Relaxed structures from a DFT study of Al on Si's site at the Si core of the Frank partial of vacancy type in SiC (P63mc)

They can include metastable forms and reference structures, such as a clean host or a free molecule. Learned potentials proposed many of the starting structures, and made any amorphous part.

The defect in the dipole's cell (AlC360Si359, charge -1), relaxed in r2SCAN:
720
Lattice="15.9459 -19.0004 0.0069 16.0182 19.0004 0.1043 0 0 12.3107" pbc="T T T"
Si 19.473 -8.435 0.049
C 21.25 -9 0.052
C 14.196 -6.485 0.05
C 19.478 -6.548 0.072
Si 15.982 -5.928 0.069
Si 21.235 -5.868 0.075
C 16.031 -4.058 0.106
C 21.247 -4.002 0.095
C 10.71 -3.705 0.068
Si 17.796 -3.438 0.111
Si 12.55 -3.335 0.104
C 8.989 2.862 0.12
Si 21.251 3.99 0.148
C 10.689 5.601 0.117
Si 7.116 5.743 0.066
C 16.011 5.928 0.124
C 21.276 5.852 0.107
Si 12.458 6.373 0.12
Si 17.771 6.571 0.116
C 7.125 7.649 0.065
C 12.468 8.249 0.097
C 17.769 8.462 0.091
Si 10.66 8.68 0.087
Si 15.991 9.079 0.091
C 10.662 10.558 0.066
C 17.875 -1.565 0.152
C 12.693 -1.51 0.188
Si 10.982 -0.871 0.236
Si 16.136 -0.935 0.162
Si 21.366 -0.916 0.153
C 16.128 0.929 0.195
Si 14.392 1.549 0.209
Si 19.544 1.55 0.225
C 14.296 3.408 0.164
C 19.494 3.421 0.158
Si 10.734 3.743 0.155
Si 16.034 4.055 0.154
C 11.045 0.917 0.295
C 21.279 0.915 0.307
Si 9.223 1.023 0.398
Si 6.351 0.231 1.223
C 4.491 -0.357 1.343
C 25.26 0.463 1.344
C 7.999 -3.315 1.405
C 2.628 -2.902 1.443
Si 4.453 -2.306 1.416
Si 0.776 0.32 1.421
C 16.78 -16.751 1.467
C 18.616 -14.2 1.519
C 13.233 -14.026 1.5
Si 15.031 -13.483 1.512
Si 20.404 -13.52 1.548
C 15.042 -11.564 1.542
C 9.73 -11.091 1.518
Si 13.286 -10.817 1.536
C 7.945 -8.383 1.501
Si 11.514 -8.143 1.538
C 6.166 -5.672 1.476
Si 7.97 -5.221 1.461
Si 24.242 -1.114 1.538
C 30.886 -0.306 1.532
Si 27.197 0.559 1.465
C 6.347 2.284 1.479
Si 2.659 2.876 1.468
C 20.4 -11.59 1.574
Si 18.607 -10.996 1.562
C 18.597 -9.096 1.582
C 13.266 -8.925 1.555
C 23.922 -8.755 1.602
Si 16.83 -8.455 1.577
Si 22.117 -8.309 1.597
C 16.843 -6.566 1.605
C 22.112 -6.443 1.612
C 11.52 -6.261 1.556
Si 18.61 -5.937 1.615
Si 13.34 -5.83 1.592
Si 23.862 -5.715 1.601
C 18.645 -4.064 1.644
C 13.399 -3.981 1.639
C 23.823 -3.898 1.607
Si 20.397 -3.406 1.644
Si 9.817 -3.01 1.61
Si 25.49 -3.003 1.582
C 29.153 -2.97 1.627
C 27.36 2.549 1.568
Si 29.187 3.035 1.572
Si 8.037 3.305 1.632
Si 23.879 3.801 1.577
C 8.028 5.214 1.619
C 23.933 5.65 1.588
Si 25.753 6.01 1.601
Si 9.777 6.094 1.647
Si 20.416 6.509 1.643
C 9.796 7.976 1.629
Si 7.981 8.37 1.607
C 15.124 8.419 1.635
C 20.418 8.392 1.621
Si 23.994 8.727 1.608
Si 13.33 8.941 1.631
Si 18.655 9.078 1.625
C 13.321 10.836 1.608
C 18.642 10.975 1.606
Si 11.513 11.299 1.602
Si 22.202 11.418 1.602
Si 16.857 11.634 1.603
C 11.499 13.204 1.59
C 16.842 13.553 1.583
Si 13.224 14.102 1.589
Si 18.636 14.174 1.575
Si 14.959 16.74 1.561
Si 15.184 -3.417 1.651
C 15.279 -1.553 1.699
C 20.493 -1.545 1.685
Si 13.552 -0.915 1.725
Si 18.736 -0.938 1.695
Si 16.962 1.561 1.733
C 11.681 3.319 1.706
C 16.897 3.437 1.697
C 22.093 3.361 1.691
Si 13.412 3.988 1.697
Si 18.644 4.055 1.692
C 13.372 5.838 1.664
C 18.642 5.931 1.659
Si 15.126 6.535 1.659
C 9.951 -1.179 1.804
C 13.57 0.926 1.758
C 18.698 0.927 1.753
Si 11.83 1.505 1.808
Si 22.172 1.514 1.885
C 8.765 -0.068 2.046
C 7.282 -0.558 2.61
Si 24.482 1.275 2.829
Si 7.179 -2.508 2.899
Si 3.56 0.304 2.915
C 14.039 -16.687 3.002
Si 15.869 -16.098 3.011
C 15.912 -14.169 3.046
Si 12.381 -13.291 3.043
Si 8.847 -7.845 3.04
C 8.834 -5.946 3.018
Si 5.312 -4.946 3.006
C 5.347 -3.002 2.966
C 1.716 -0.325 2.951
C 28.061 -0.262 3.033
C 3.584 2.237 2.998
Si 5.401 2.906 3.026
Si 17.711 -13.556 3.061
C 17.716 -11.636 3.093
C 12.383 -11.377 3.07
Si 15.942 -10.967 3.087
Si 21.263 -10.887 3.122
Si 10.636 -10.564 3.06
C 15.935 -9.071 3.109
C 21.25 -9 3.131
C 10.6 -8.672 3.071
Si 14.178 -8.363 3.101
Si 19.473 -8.435 3.127
Si 24.799 -8.044 3.141
C 14.196 -6.485 3.128
C 24.797 -6.176 3.139
Si 15.982 -5.928 3.147
Si 10.662 -5.569 3.095
Si 26.525 -5.273 3.131
C 10.71 -3.705 3.145
Si 22.985 -3.32 3.139
C 26.49 -3.349 3.127
Si 28.176 -2.356 3.091
C 23.157 -1.422 3.111
Si 29.955 0.352 3.065
C 24.698 3.096 3.094
Si 26.544 3.336 3.111
C 5.381 4.869 3.079
C 26.599 5.259 3.137
Si 7.116 5.743 3.144
Si 23.075 6.332 3.139
C 7.125 7.649 3.143
C 23.077 8.207 3.145
C 10.663 10.557 3.144
C 21.305 10.848 3.143
C 15.977 10.976 3.147
Si 14.176 11.55 3.144
Si 19.537 11.587 3.141
C 14.153 13.477 3.129
C 19.53 13.507 3.119
Si 15.928 14.187 3.119
C 15.918 16.116 3.101
Si 17.727 16.748 3.086
C 19.478 -6.548 3.151
Si 21.234 -5.867 3.154
C 16.031 -4.058 3.184
C 21.245 -4.002 3.177
Si 17.795 -3.438 3.189
Si 12.55 -3.335 3.182
C 17.875 -1.565 3.229
Si 16.136 -0.935 3.24
Si 21.364 -0.915 3.23
C 8.989 2.862 3.197
C 14.296 3.408 3.241
C 19.494 3.421 3.235
Si 10.734 3.743 3.232
Si 21.251 3.99 3.225
Si 16.034 4.055 3.232
C 10.689 5.601 3.195
C 16.011 5.928 3.202
C 21.276 5.852 3.184
Si 12.458 6.373 3.197
Si 17.771 6.57 3.194
C 12.468 8.249 3.175
C 17.77 8.461 3.169
Si 10.659 8.679 3.165
Si 21.321 8.958 3.156
Si 15.992 9.077 3.169
C 12.693 -1.51 3.265
Si 10.982 -0.871 3.314
C 16.128 0.93 3.273
Si 14.392 1.549 3.287
Si 19.543 1.55 3.302
C 11.045 0.917 3.373
C 21.278 0.916 3.385
Si 9.224 1.023 3.476
Si 6.352 0.231 4.3
C 4.491 -0.357 4.421
C 25.258 0.461 4.422
C 16.78 -16.753 4.545
Si 7.97 -5.221 4.539
C 8 -3.315 4.483
C 2.634 -2.902 4.522
Si 4.457 -2.306 4.495
Si 0.783 0.321 4.499
Si 27.189 0.529 4.549
Si 2.66 2.876 4.545
C 18.615 -14.201 4.597
C 13.231 -14.033 4.577
Si 15.03 -13.487 4.589
Si 20.404 -13.52 4.625
C 15.041 -11.567 4.62
C 9.729 -11.092 4.596
Si 18.606 -10.997 4.639
Si 13.285 -10.818 4.613
C 13.266 -8.926 4.632
C 7.945 -8.383 4.578
Si 11.514 -8.143 4.616
C 11.52 -6.261 4.634
C 6.166 -5.672 4.553
Si 24.233 -1.108 4.615
C 30.891 -0.307 4.612
C 6.348 2.284 4.556
C 27.363 2.527 4.638
Si 29.185 3.027 4.65
Si 14.971 16.749 4.63
C 20.399 -11.59 4.652
C 18.597 -9.097 4.659
C 23.923 -8.752 4.679
Si 16.83 -8.456 4.655
Si 22.118 -8.308 4.674
C 16.843 -6.566 4.682
C 22.116 -6.44 4.689
Si 18.61 -5.937 4.693
Si 13.34 -5.829 4.669
Si 23.867 -5.713 4.678
C 18.644 -4.064 4.723
C 13.398 -3.981 4.717
C 23.841 -3.894 4.677
Si 15.183 -3.417 4.728
Si 20.395 -3.405 4.722
Si 9.817 -3.01 4.687
Si 25.5 -2.983 4.666
C 29.109 -2.938 4.655
Si 8.037 3.305 4.71
Si 23.879 3.801 4.654
C 8.028 5.214 4.696
C 23.932 5.65 4.666
C 13.372 5.838 4.741
C 18.642 5.931 4.736
Si 25.753 6.009 4.679
Si 9.776 6.094 4.725
Si 15.126 6.535 4.737
Si 20.416 6.509 4.721
C 9.796 7.976 4.707
Si 7.981 8.371 4.684
C 15.124 8.419 4.713
C 20.418 8.392 4.699
Si 23.994 8.727 4.686
Si 13.329 8.938 4.71
Si 18.655 9.077 4.703
C 13.32 10.834 4.687
C 18.643 10.975 4.684
Si 11.511 11.296 4.68
Si 22.202 11.418 4.679
Si 16.858 11.632 4.681
C 11.497 13.208 4.668
C 16.845 13.552 4.661
Si 13.221 14.084 4.658
Si 18.639 14.174 4.653
C 15.279 -1.553 4.777
C 20.492 -1.544 4.763
Si 13.552 -0.915 4.803
Si 18.735 -0.937 4.773
C 13.57 0.926 4.835
C 18.698 0.927 4.831
Si 16.962 1.561 4.811
C 11.681 3.319 4.784
C 16.897 3.438 4.775
C 22.093 3.36 4.769
Si 13.411 3.988 4.775
Si 18.644 4.055 4.77
C 9.951 -1.179 4.882
Si 11.83 1.505 4.886
Si 22.172 1.514 4.962
C 8.765 -0.068 5.123
C 7.282 -0.558 5.687
Si 24.482 1.274 5.909
C 5.349 -3.002 6.044
Si 7.181 -2.508 5.977
C 1.717 -0.325 6.029
Si 3.562 0.304 5.993
C 14.039 -16.69 6.08
Si 15.87 -16.099 6.09
C 15.911 -14.171 6.124
Si 17.71 -13.556 6.139
Si 12.381 -13.294 6.12
C 12.383 -11.378 6.148
Si 10.637 -10.564 6.137
C 10.601 -8.672 6.148
Si 8.847 -7.845 6.117
C 8.834 -5.946 6.096
Si 5.313 -4.946 6.084
C 28.058 -0.268 6.115
Si 29.958 0.352 6.148
C 3.584 2.237 6.076
Si 5.401 2.906 6.104
C 17.715 -11.636 6.171
Si 15.941 -10.968 6.164
Si 21.263 -10.887 6.199
C 15.935 -9.072 6.186
C 21.251 -8.999 6.208
Si 14.178 -8.363 6.178
Si 19.473 -8.435 6.204
Si 24.799 -8.044 6.219
C 14.196 -6.485 6.206
C 19.48 -6.547 6.228
C 24.799 -6.174 6.217
Si 15.982 -5.928 6.224
Si 21.236 -5.867 6.231
Si 10.662 -5.569 6.173
Si 26.524 -5.271 6.213
C 10.71 -3.705 6.223
Si 22.993 -3.319 6.214
C 26.49 -3.343 6.206
Si 28.16 -2.341 6.177
C 23.158 -1.422 6.189
C 24.699 3.095 6.171
Si 26.545 3.327 6.187
C 5.381 4.869 6.157
C 26.6 5.253 6.212
Si 7.116 5.744 6.222
Si 23.074 6.332 6.216
C 7.125 7.65 6.22
C 23.077 8.207 6.223
C 17.769 8.462 6.247
Si 10.659 8.678 6.243
Si 21.321 8.958 6.233
Si 15.991 9.077 6.247
C 10.662 10.557 6.221
C 21.305 10.848 6.221
C 15.975 10.977 6.224
Si 14.174 11.549 6.22
Si 19.538 11.587 6.219
C 14.15 13.487 6.2
C 19.532 13.506 6.196
Si 15.929 14.185 6.195
C 15.906 16.115 6.172
Si 17.727 16.748 6.16
C 16.03 -4.058 6.261
C 21.251 -4.001 6.251
Si 17.794 -3.437 6.267
Si 12.55 -3.335 6.26
C 17.875 -1.564 6.307
C 12.693 -1.51 6.343
Si 16.136 -0.935 6.318
Si 21.363 -0.915 6.308
C 8.989 2.862 6.275
C 14.295 3.408 6.319
C 19.494 3.421 6.313
Si 10.734 3.743 6.31
Si 21.251 3.99 6.303
Si 16.034 4.055 6.31
C 10.688 5.601 6.272
C 16.011 5.928 6.28
C 21.276 5.852 6.262
Si 12.458 6.372 6.275
Si 17.771 6.57 6.272
C 12.468 8.248 6.253
Si 10.982 -0.871 6.392
C 16.128 0.93 6.35
Si 14.392 1.549 6.364
Si 19.544 1.55 6.38
C 11.045 0.917 6.45
C 21.279 0.916 6.462
Si 9.224 1.023 6.554
Si 6.352 0.231 7.378
C 4.492 -0.357 7.499
C 25.259 0.461 7.5
C 16.78 -16.752 7.623
C 6.166 -5.672 7.631
Si 7.97 -5.221 7.617
C 8 -3.315 7.561
C 2.634 -2.902 7.596
Si 4.457 -2.306 7.571
Si 0.784 0.321 7.579
Si 27.19 0.529 7.637
C 6.348 2.284 7.634
Si 2.66 2.876 7.623
C 18.616 -14.201 7.674
C 13.231 -14.032 7.654
Si 15.03 -13.486 7.667
Si 20.404 -13.52 7.703
C 15.041 -11.566 7.697
C 20.399 -11.59 7.729
C 9.729 -11.091 7.672
Si 18.606 -10.996 7.717
Si 13.285 -10.818 7.691
C 18.597 -9.097 7.736
C 13.266 -8.926 7.71
Si 16.83 -8.455 7.732
C 7.945 -8.383 7.656
Si 11.514 -8.143 7.693
C 11.52 -6.261 7.712
Si 13.34 -5.83 7.747
C 29.109 -2.937 7.709
Si 24.233 -1.107 7.696
C 30.891 -0.307 7.69
C 27.364 2.528 7.715
Si 29.186 3.027 7.729
Si 23.879 3.801 7.732
C 23.932 5.65 7.743
C 11.497 13.208 7.744
C 16.846 13.552 7.736
Si 13.221 14.085 7.736
Si 18.639 14.174 7.73
Si 14.971 16.75 7.709
C 23.923 -8.752 7.756
Si 22.118 -8.308 7.752
C 16.843 -6.566 7.759
C 22.116 -6.44 7.766
Si 18.61 -5.937 7.769
Si 23.867 -5.713 7.757
C 18.644 -4.064 7.798
C 13.398 -3.981 7.794
C 23.841 -3.893 7.753
Si 15.183 -3.417 7.806
Si 20.395 -3.405 7.797
Si 9.817 -3.01 7.765
Si 25.501 -2.982 7.753
C 20.493 -1.544 7.84
Si 8.037 3.305 7.788
C 22.093 3.361 7.846
Si 18.644 4.055 7.847
C 8.028 5.214 7.774
C 13.372 5.838 7.819
C 18.642 5.931 7.814
Si 25.753 6.01 7.754
Si 9.776 6.094 7.803
Si 15.126 6.535 7.814
Si 20.416 6.509 7.799
C 9.796 7.976 7.784
Si 7.981 8.371 7.761
C 15.124 8.419 7.79
C 20.418 8.392 7.777
Si 23.994 8.727 7.763
Si 13.329 8.939 7.787
Si 18.655 9.077 7.781
C 13.319 10.834 7.763
C 18.643 10.975 7.761
Si 11.511 11.296 7.758
Si 22.202 11.418 7.757
Si 16.858 11.632 7.759
C 15.279 -1.553 7.855
Si 13.552 -0.915 7.88
Si 18.735 -0.937 7.851
C 13.57 0.926 7.913
C 18.698 0.927 7.909
Si 16.962 1.561 7.889
C 11.681 3.319 7.861
C 16.897 3.438 7.852
Si 13.411 3.988 7.853
C 9.951 -1.179 7.96
Si 11.83 1.505 7.964
Si 22.173 1.514 8.041
C 8.765 -0.068 8.201
C 7.282 -0.558 8.765
Si 24.484 1.275 8.989
C 5.347 -3.002 9.122
Si 7.179 -2.508 9.055
C 1.717 -0.324 9.107
Si 3.561 0.304 9.072
C 14.039 -16.686 9.158
Si 15.87 -16.098 9.168
C 15.912 -14.169 9.201
Si 17.711 -13.556 9.217
Si 12.381 -13.291 9.198
C 17.716 -11.636 9.248
C 12.383 -11.376 9.225
Si 15.942 -10.967 9.242
Si 10.636 -10.564 9.214
C 10.6 -8.672 9.226
Si 8.847 -7.845 9.195
C 8.834 -5.946 9.174
Si 5.312 -4.946 9.162
C 28.061 -0.261 9.196
Si 29.956 0.353 9.23
C 3.585 2.237 9.154
Si 5.401 2.907 9.181
C 24.698 3.098 9.248
C 5.381 4.87 9.234
C 15.918 16.116 9.243
Si 17.728 16.748 9.235
Si 21.263 -10.887 9.277
C 15.935 -9.071 9.264
C 21.25 -9 9.284
Si 14.178 -8.363 9.256
Si 19.473 -8.435 9.282
Si 24.799 -8.044 9.297
C 14.196 -6.485 9.283
C 19.478 -6.548 9.305
C 24.798 -6.175 9.295
Si 15.982 -5.928 9.302
Si 21.235 -5.867 9.308
Si 10.662 -5.569 9.25
Si 26.525 -5.272 9.295
C 16.031 -4.058 9.339
C 21.246 -4.001 9.325
C 10.71 -3.705 9.301
Si 17.795 -3.437 9.344
Si 12.55 -3.335 9.338
Si 22.986 -3.32 9.29
C 26.492 -3.348 9.287
Si 28.176 -2.354 9.263
C 23.158 -1.422 9.267
Si 26.544 3.338 9.263
C 26.599 5.261 9.286
C 10.689 5.601 9.35
Si 7.116 5.743 9.299
C 21.276 5.852 9.34
Si 23.075 6.332 9.294
Si 17.771 6.57 9.349
C 7.125 7.649 9.297
C 12.468 8.249 9.331
C 23.077 8.207 9.3
C 17.77 8.461 9.324
Si 10.659 8.679 9.321
Si 21.321 8.958 9.311
Si 15.992 9.077 9.325
C 10.663 10.557 9.299
C 21.305 10.848 9.298
C 15.977 10.976 9.302
Si 14.176 11.55 9.296
Si 19.537 11.588 9.296
C 14.153 13.478 9.272
C 19.53 13.507 9.274
Si 15.928 14.187 9.27
C 17.875 -1.564 9.385
C 12.693 -1.51 9.421
Si 16.136 -0.935 9.396
Si 21.365 -0.915 9.386
C 16.128 0.93 9.428
Si 14.392 1.549 9.442
C 8.989 2.862 9.353
C 14.296 3.408 9.397
C 19.494 3.421 9.391
Si 10.734 3.743 9.388
Si 21.251 3.99 9.381
Si 16.034 4.055 9.388
C 16.011 5.928 9.357
Si 12.458 6.373 9.353
Si 10.982 -0.871 9.469
C 11.045 0.917 9.528
C 21.279 0.916 9.54
Si 19.544 1.55 9.458
Si 9.224 1.023 9.632
Si 6.351 0.231 10.456
C 7.999 -3.315 10.639
Si 4.453 -2.306 10.65
C 4.491 -0.357 10.577
C 25.262 0.464 10.578
C 16.781 -16.751 10.701
C 13.233 -14.025 10.731
Si 15.032 -13.483 10.745
C 7.945 -8.383 10.734
C 6.166 -5.672 10.709
Si 7.97 -5.221 10.694
C 29.152 -2.966 10.737
C 2.629 -2.902 10.675
Si 0.777 0.32 10.657
Si 27.199 0.561 10.719
C 6.347 2.284 10.712
Si 2.659 2.876 10.701
C 18.616 -14.2 10.752
Si 20.404 -13.52 10.78
C 15.042 -11.564 10.775
C 20.4 -11.59 10.807
C 9.73 -11.091 10.75
Si 18.607 -10.996 10.794
Si 13.286 -10.817 10.768
C 18.597 -9.096 10.814
C 13.266 -8.925 10.787
C 23.922 -8.755 10.833
Si 16.83 -8.455 10.81
Si 22.117 -8.309 10.829
Si 11.514 -8.143 10.771
C 16.843 -6.566 10.837
C 22.112 -6.443 10.843
C 11.52 -6.261 10.789
Si 18.61 -5.937 10.847
Si 13.34 -5.83 10.825
Si 23.862 -5.715 10.835
C 23.823 -3.898 10.823
Si 9.817 -3.01 10.843
Si 25.492 -3.002 10.837
Si 24.243 -1.114 10.772
C 30.888 -0.305 10.769
C 27.361 2.552 10.784
Si 29.187 3.036 10.807
Si 23.879 3.802 10.81
C 23.932 5.65 10.821
Si 25.753 6.011 10.832
Si 7.981 8.37 10.838
Si 23.994 8.727 10.841
C 13.321 10.836 10.841
C 18.642 10.975 10.839
Si 11.513 11.3 10.835
Si 22.202 11.418 10.835
Si 16.857 11.634 10.837
C 11.499 13.206 10.822
C 16.842 13.554 10.815
Si 13.223 14.105 10.806
Si 18.636 14.174 10.808
Si 14.959 16.74 10.777
C 18.645 -4.064 10.876
C 13.399 -3.981 10.872
Si 15.184 -3.417 10.884
Si 20.397 -3.406 10.875
C 15.279 -1.553 10.932
C 20.493 -1.545 10.918
Si 18.736 -0.938 10.928
Si 8.037 3.305 10.865
C 11.681 3.319 10.939
C 16.898 3.437 10.93
C 22.094 3.361 10.924
Si 13.411 3.988 10.931
Si 18.644 4.055 10.925
C 8.028 5.215 10.851
C 13.372 5.838 10.897
C 18.642 5.931 10.892
Si 9.776 6.094 10.88
Si 15.126 6.535 10.892
Si 20.416 6.509 10.877
C 9.796 7.976 10.862
C 15.124 8.419 10.868
C 20.418 8.392 10.854
Si 13.329 8.941 10.865
Si 18.655 9.078 10.858
C 9.951 -1.179 11.037
Si 13.552 -0.915 10.958
C 13.57 0.926 10.991
C 18.699 0.927 10.986
Si 11.83 1.505 11.042
Si 16.962 1.561 10.966
Si 22.173 1.514 11.119
C 8.765 -0.068 11.279
C 7.282 -0.558 11.843
Si 7.179 -2.508 12.132
Si 3.558 0.304 12.149
Si 24.483 1.274 12.065
C 14.048 -16.67 12.235
Si 15.871 -16.091 12.245
Si 5.311 -4.946 12.24
C 5.346 -3.002 12.199
C 1.715 -0.325 12.185
C 3.584 2.237 12.231
C 15.916 -14.164 12.279
Si 17.712 -13.553 12.295
Si 12.382 -13.29 12.276
C 17.717 -11.634 12.326
C 12.383 -11.375 12.303
Si 15.943 -10.966 12.32
Si 10.637 -10.564 12.292
C 15.935 -9.07 12.342
C 10.6 -8.672 12.303
Si 14.179 -8.363 12.334
Si 8.847 -7.845 12.273
C 8.834 -5.946 12.251
Si 10.662 -5.569 12.328
Al 28.142 -2.302 12.333
C 23.159 -1.424 12.343
C 28.063 -0.153 12.264
Si 29.939 0.371 12.301
Si 5.4 2.906 12.259
C 24.699 3.097 12.327
Si 26.545 3.337 12.342
C 5.381 4.869 12.312
C 15.903 16.115 12.328
Si 17.718 16.748 12.316
Si 21.263 -10.887 12.355
Si 24.795 -8.047 12.374
C 24.79 -6.186 12.372
Si 26.511 -5.274 12.368
C 26.423 -3.405 12.364
Si 22.99 -3.322 12.37
C 26.6 5.26 12.367
Si 23.075 6.332 12.372
C 23.077 8.207 12.378
Si 21.321 8.958 12.389
C 21.304 10.848 12.376
C 15.975 10.979 12.38
Si 14.173 11.558 12.375
Si 19.537 11.588 12.374
C 14.148 13.492 12.355
C 19.529 13.507 12.352
Si 15.923 14.19 12.35
